Computed values

aminated monoclinic HfO2(001), with 3.8 bridging NH2 and 3.8 bridging OH per nm², then modified (added HCl: 5.7 per nm²), recoil ejection of Cl from the surface, kick along the outward normal to the Cl atom, which has no covalent bonds to the surface and lies 0.08 Å below the highest atom, 1.06 nm² cell at 0 K by r²SCAN → Cl-H distance at its nearest contact with the surface (before the kick) 1.88 Å, QTAIM charge of the kicked Cl atom prior to the kick -0.78 e